Calculated properties

## SnPbSi2O8 (P2/m)
PBEsol results
bulk modulus: 220 GPa